DFT results

r²SCAN run on O-deficient site (V_O) with 2 H added, close to the a-Al2O3/a-InGaZn4O7 interface, in the amorphous Al2O3, 0.4 Å away from interface 2 (remark: one site in one model; one charge is only metastable; the passivant doesn't stay bonded at the defect; a nearby site is lower; a lower state of another sort isn't counted; includes a wider rearrangement of the stack; an unsure charge correction; the same calculation in HSE06 missed its lab check) finished: ε(+4/+2) − E_VBM, a-InGaZn4O7 = 1.61 eV
TASK run on O vacancy with extra NH, near the a-HfO2/a-InGaZn4O7 interface, in the amorphous InGaZn4O7, 0.6 Å away from interface 1 (remark: one site in one model; a metastable level in HSE06; the passivant doesn't stay bonded at the defect; the same calculation in HSE06 missed its lab check) finished: ε(+3/+2) − E_VBM, a-InGaZn4O7 = 1.05 eV